At the B3LYP-D4/C-PCM level, the first transition state in the aqueous oxidation of the Ge-Si bond of Ge(OH)-Si at a corner of a ten-atom cage cut from silicon and capped with H, as on a (111) face, with Si elsewhere (a cluster model of SiGe) by HO2⁻ (3 further explicit waters, etchant at 1 mol/L, multistep oxidation; at this point: Si-O forms) shows a Ge–Si distance to the leaving group of 2.404 Å and an imag. freq. (abs. value) of 31 cm-1.
At the ωB97M-V/SMD//B3LYP-D4 level, the first transition state in the aqueous cleavage of the Sn-O bond of Sn(CH3)(OH)2-OSn(OH)2CH3 (a cluster model of a tin-oxo resist) by acetic acid (3 further explicit waters, etchant at 1 mol/L, a path on which the metal first binds the new group; at this point: Sn-O forms and H transfer) (remark: the vibrations don't confirm a saddle) shows a Wiberg bond order between the central Sn and the leaving O of 0.61, an IAO-derived charge of the tin center of 1.82 e and a leaving O atom charge (IAO) of -0.99 e.
At the LAK on r²SCAN geometries level, an O atom (bonded to 2 Ga and 1 Zn; 2.40 Å from the defect) at an O vacancy (charge +2; the missing O was bonded to 3 Ga; nearest metals Ga at 2.0 Å, Ga at 2.1 Å, Ga at 2.7 Å, Ga at 2.7 Å and Zn at 3.2 Å) in amorphous Ga-Zn mixed oxide with a molar Ga-to-Zn ratio of 5:1 (remark: such values missed their lab check; a learned potential made the glass) shows a ¹⁷O quadrupolar coupling constant C_Q of 5.70 MHz.
At the LAK on r²SCAN geometries level, an O atom (bonded to 2 Ga and 1 Zn; 2.55 Å from the defect) at interstitial H (charge -1; as H on metal; nearest metals Zn at 1.7 Å, In at 1.8 Å, Ga at 2.8 Å, Ga at 2.9 Å and Ga at 3.4 Å) in non-crystalline In–Ga–Zn oxide with [In]:[Ga]:[Zn] = 1:4:1 (remark: such values missed their lab check; a learned potential made the glass; usually not the lowest form at this charge) shows a ¹⁷O quadrupolar coupling constant C_Q of 3.94 MHz.
According to r²SCAN on HSE06 geometries, iron at the silicon position in 3C-CSi (F-43m, #216) (3C polytype, charge -1, spin 5/2, about Td symmetry, nucleus: C with 4 Si at 1.88 to 1.89 Å, 3.61 Å from the atom with the most spin, mean of 12 alike) has a Voronoi atomic spin population ρ of 0.003 electrons.
According to optB88-vdW on rev-vdW-DF2 geometries, an ordered monolayer of the carboxylic acid C7HF5O2 (R-COOH → RCOO* + H*, R = pentafluorophenyl, H* on a surface anion) on clean rutile SnO2 (110) surface (remark: not checked against measurements; sensitive to the slab's thickness; a small difference, which magnifies errors) has a differential reaction energy per molecule from 1.86 to 2.33 molecules/nm² (negative = favorable) of -2.6 eV and a differential reaction energy per molecule from 2.33 to 3.11 molecules/nm² (negative = favorable) of -2.9 eV.
At the r²SCAN level, boron at the gallium position adjacent to a beryllium interstitial defect in alpha-GaN (charge +2, Cs symmetry, local vibrational mode: the 2nd highest of 13, mainly a stretch of N-Be) shows a harmonic frequency of 849 cm-1, an ω_harm (defect B: ¹¹B → ¹⁰B) of 852 cm-1 and a ν̃_harm (¹⁴N → ¹⁵N at an N 1.64 Å from the defect Be) of 838 cm-1.
According to HSE06//r²SCAN+rVV10, the removal of one surface atom as InI3(g) on initially bare InP(110), after adsorbing 12.2 I per nm² (1.47 nm² cell) (remark: not checked against measurements; a lower structure may exist; a rebuilt layer, which a real surface needn't reach; an upper bound) has an energy required for removal at the least strongly held site found, any ligands being taken from the surface of -0.15 eV.
According to r²SCAN+rVV10, Mg-doped wurtzite ZnS with Mg on 25% of cation sites (unstressed, disorder represented by a single Zn36Mg12S48 quasirandom cell) (remark: not checked against measurements) has a static dielectric constant in the c-plane, strain-clamped of 7.68, an ε∥(0) for E ∥ c at fixed strain of 8.15, an ε∞,⊥ of 4.94 and an ε∞ (E ∥ c) of 5.04.
At the r²SCAN ΔSCF on r²SCAN+rVV10 geometries level, an O atom (in C5HF6O2; bonded to C; accepting 2 H bonds from O) of reacted hexafluoroacetylacetone (enol) (split into C5HF6O2 (on Hf) and H (on O)) on hydroxylated monoclinic HfO2(-111), with 2.3 terminal OH, 2.3 bridging OH and 2.3 H2O per nm² (coverage 0.76 per nm²) (remark: not checked against measurements; other products may be lower) shows a core-level O 1s binding-energy shift relative to O bonded to C in gaseous Hhfac of -2.07 eV, an initial-state part of the O 1s shift (relative to O bonded to C in gaseous Hhfac) of -0.76 eV and an O 1s CLS, final-state (screening) term, relative to O bonded to C in gaseous Hhfac of -1.31 eV.
According to HSE, nitrogen at the oxygen position adjacent to the oxygen vacancy in theta-Al2O3 (charge 0, spin 1/2, on the O site with 3 Al at a mean 1.83 Å and the O site with 4 Al at a mean 1.93 Å, about Cs symmetry, nucleus: O with 3 Al at 1.76 to 1.88 Å, 3.19 Å from the atom with the most spin, mean of 2 alike) (remark: this charge is never the stable one) has a ¹⁷O isotropic hyperfine coupling constant of -12.5 MHz, an anisotropic part b of the ¹⁷O hyperfine interaction (A∥ = a_iso + 2b) of -2.41 MHz, a quadrupolar coupling constant χ of oxygen-17 of 2.79 MHz, a quadrupole asymmetry parameter of 0.16, a Voronoi atomic spin population ρ of 0.029 electrons and a Ns↑ − Ns↓ in the atom's PAW sphere of 0.002 electrons.
According to r²SCAN with a full core hole, an O atom (of a hydroxyl; neighbours In at 2.11 Å (which has 5 O), In at 2.28 Å (6 O); H at 0.994 Å; 0.99 Å from the defect) at interstitial H (charge +1; as a hydroxyl; nearest metals Zn at 2.5 Å, In at 2.6 Å, In at 2.6 Å, Zn at 2.7 Å and In at 2.8 Å) in amorphous In-Zn oxide (In:Zn = 2:1) (remark: such values missed their lab check; a learned potential made the glass) has an E_onset(with defect) − E_onset(without defect) for the same atom's O K-edge absorption of 1.93 eV and a shift in the center of gravity of the O K-edge absorption relative to the same atom without the defect of 1.06 eV.
According to B2GP-PLYP-D3(BJ)//ωB97X-D3(BJ), gaseous Fe(CO)5 (name: pentacarbonyliron) (remark: not checked against measurements; the double hybrid and the other functionals disagree; spin-contaminated) has an adiabatic EA with the anion optimized to a complex of weakly interacting fragments of -1.18 eV.
According to harmonic transition-state theory on rev-vdW-DF2, the reaction SiH3Cl* → SiH3* + Cl* on Co/Si-terminated CoSi(100) precovered with 3.4 CO per nm² (1.17 nm² cell) (remark: this method missed its lab check on clean surfaces' barriers; the barrier may be too high, as the path starts above the reactants' lowest state) has a log10 of the reverse rate coefficient in s⁻¹ per surface site at 300 °C, for unit coverages of the reacting species of 7.3 and a log10(sr) at 300 °C, with sr the reactive sticking coefficient without blocking by the layer of 0.0.
According to LAK on r²SCAN geometries, an O atom (bonded to 1 In and 2 Ga; 2.98 Å from the defect) at an O vacancy (charge +2; the missing O was bonded to 1 In and 2 Ga; nearest metals Ga at 2.5 Å, In at 2.7 Å, In at 3.4 Å, Ga at 3.6 Å and Ga at 3.7 Å) in amorphous In-Ga mixed oxide with a molar In-to-Ga ratio of 1:5 (remark: such values missed their lab check; a learned potential made the glass; includes a lasting rearrangement of the glass) has a ¹⁷O quadrupolar coupling constant C_Q of 4.55 MHz.
At the RPBE//rev-vdW-DF2 level, CH3OH on the (0001) surface of ruthenium precovered with 11.8 fluorine atoms per nm² (slab cell with a surface area of 1.02 nm²) (remark: the same calculation in rev-vdW-DF2 missed its lab check on clean surfaces) shows an energy of adsorption (negative = exothermic) of -0.54 eV and an adsorption energy penalty vs. the clean surface (positive = weaker binding) of -0.42 eV.
According to HSE, Pca2₁ HfO2:C (1.56% anion-site substitution, 1.56% of O sites vacant for charge compensation) (zero stress, Hf32CO62 supercell, single domain, axis 1 ∥ long axis, axis 3 ∥ P (fluorite reference)) (remark: not checked against measurements) has an elastic constant C11 of 365 GPa, an elastic constant C22 of 429 GPa, an elastic constant C33 of 428 GPa, an elastic constant C23 of 138 GPa, an elastic constant C13 of 108 GPa and an elastic constant C12 of 141 GPa.
According to harmonic transition-state theory on RPBE//rev-vdW-DF2, the reaction SiH2I2* → SiHI2* + H* on Si-terminated TaSi2(10-12) precovered with 6.5 I per nm² (1.53 nm² cell) (remark: the surface itself rearranges; the layer rearranges into a higher form than its reference, and a lower one may exist; the barrier may be far too high, as the path may not begin at the reactant's lowest pose; the search may have missed a lower arrangement of the layer; a lower path, on which other bonds change too, may exist) has a log10 of the reverse rate coefficient in s⁻¹ per surface site at 300 °C, for unit coverages of the reacting species of -0.7.
According to r²SCAN+rVV10, a 1T-PtSe2-monolayer-supported Pt5 cluster (unreacted adsorbed state) (remark: this method missed its lab check; rests on an intact structure that is metastable against reacting with the surface) has an E(heaped or upright) − E(flat-lying) of -0.78 eV.
According to r²SCAN, Re on Al's site in wurtzite AlN (P63mc) (net spin 1 μB at charge +1 and 0 μB at charge 0) (remark: this method missed its lab check) has a (+/0) defect level above the top of the valence band of 2.72 eV and a (+/0) defect level below the bottom of the conduction band of 2.18 eV.
According to r²SCAN + harmonic transition-state theory, a Ge dangling bond with two Ge and one Si back-bond near the SiO2/Si0.25Ge0.75(001) interface, the Si0.25Ge0.75 relaxed (0.5 Å into the Si0.25Ge0.75 from interface 2, total charge +1, reaction: Ge-H → bare Ge + H in a nearby bond) (remark: one path at one site in one model; more than one step, with one saddle converged; a carrier stays in the bands, so the reacting atoms have another charge; only H's modes are counted; no tunnelling; the same calculation in HSE06 missed its lab check) has a H/D KIE for the forward step at 125 °C of 1.8, a H/D KIE for the forward step at 400 °C of 1.6, a reverse H/D kinetic isotope effect at 125 °C of 1.6 and a reverse H/D kinetic isotope effect at 400 °C of 1.5.
According to HSE, a fluorine interstitial defect in zircon-type O4SiZr (in the lowest-energy configuration along its migration path) (remark: a rival form or path lies close; not checked against measurements) has a P_min (q = +1, EF at VBM), lowest principal value of the elastic dipole tensor Pij (P > 0 for expansion) of 4.0 eV, an intermediate principal value of the elastic dipole tensor (positive = expansive) for charge state +1, Fermi level at the VBM of 16.6 eV and a maximum principal elastic dipole, charge +1, EF − E_VBM = 0 (positive for expansion) of 20.3 eV.
At the r²SCAN level, O-deficient orthorhombic Pca2_1 ZrO2 with uncompensated vacancies on 3.12% of the O sites ((111) film strained -2% biaxially, Zr32O62 model cell, uniform switching in which each polar layer turns spacer and each spacer turns polar) (remark: the same calculation in r2SCAN+rVV10 missed its lab check; real films switch at far lower fields) shows an intrinsic coercive field from the maximum slope of the switching path, forward of 8.6 MV/cm and an intrinsic switching field from the maximum slope of the energy path, backward of 5.7 MV/cm.
According to rev-vdW-DF2, the reaction Ir(EtCp)(chd)* → Ir(cyclo[C(CHCH3)CHCHCHCH])(chd)* + H* on Ir(111) precovered with 5.6 CO per nm² (1.61 nm² cell, chd: 1,3-cyclohexadiene) has a C-H separation at the saddle point for the dissociating bond of 1.52 Å, an imaginary frequency of the transition state (magnitude, rigid slab) of 825 cm-1, a net Bader charge of the adsorbate at the transition state of 0.46 e and a ZPE correction to the forward barrier of -0.15 eV.